TaWMo2C4 (P3m1) | GGA-PBEsol (remark: without LO-TO splitting) | highest Γ-point phonon frequency 742 cm-1
ZnInF6 (R-3) | SevenNet-0 (machine-learned potential) (remark: without LO-TO splitting) | highest Γ-point phonon frequency 515 cm-1
SrPd2In (P6_3/mmc) | GGA-PBEsol (remark: without LO-TO splitting) | highest Γ-point phonon frequency 189 cm-1
CdAlSbS (R3m) | PET-OMat-S (machine-learned potential) (remark: without LO-TO splitting) | highest Γ-point phonon frequency 395 cm-1
HfPdGa2 (Pnma) | GGA-PBEsol (remark: without LO-TO splitting) | highest Γ-point phonon frequency 244 cm-1
Pd5Au4Ag2 (P-1) | GGA-PBEsol (remark: without LO-TO splitting) | highest Γ-point phonon frequency 192 cm-1
Sc5Ru4In (P4/mmm) | GGA-PBEsol (remark: without LO-TO splitting) | highest Γ-point phonon frequency 316 cm-1
TlZnCl3 (C2/m) | PET-MAD-S 1.6 (machine-learned potential) (remark: without LO-TO splitting) | highest Γ-point phonon frequency 325 cm-1
ScZr4N5 (I4/m) | PET-MAD-S 1.6 (machine-learned potential) (remark: without LO-TO splitting) | highest Γ-point phonon frequency 492 cm-1
YAuCuSi2 (I-4m2) | PET-OMAD-S (machine-learned potential) (remark: without LO-TO splitting) | highest Γ-point phonon frequency 480 cm-1
AuSbS2 (P-1) | GGA-PBEsol (remark: without LO-TO splitting) | highest Γ-point phonon frequency 391 cm-1
CaIr2SiGe (P4/nmm) | MACE-MPA-0 (machine-learned potential) (remark: without LO-TO splitting) | highest Γ-point phonon frequency 384 cm-1